Calculated properties

Q: What does r²SCAN+rVV10 give for a (111)-cut slab of cubic HfO2 (P-43m) with 5 cationic layers and vacuum on both sides (at -6% biaxial strain, bare, held to its symmetry) (remark: not checked against measurements)?
A: The total energy of the uncleaved crystal at matching strain relative to that of undeformed monoclinic bulk (space group P21/c) is 318.5 meV per cation.

Task: estimate the one-shot HSE06 on r²SCAN+rVV10 orbitals and geometries result for a free-standing (100) slab of tetragonal (P42/nmc) Hf0.5Zr0.5O2 with 8 cation layers (layered order with alternate Hf and Zr planes, 3.6 × 3.6 × 5.2 Å reference cell for indices, +1.5% biaxial lattice strain, no surface passivation) (remark: not checked against measurements).
Answer: total energy of the uncleaved crystal at matching strain relative to that of undeformed monoclinic bulk (space group P21/c) 137.4 meV per cation

Q: What does one-shot HSE06 on r²SCAN+rVV10 orbitals and geometries give for a polar o-phase (Pca21) ZrO2 (111) film with 5 layers of metal ions and vacuum on both sides (polar axis ∥ c, biaxial strain ε = -3%, uncapped, P+ and P− faces as in the as-cut film) (remark: not checked against measurements)?
A: The total energy of the uncleaved crystal at matching strain relative to that of undeformed monoclinic bulk (space group P21/c) is 136.6 meV per cation.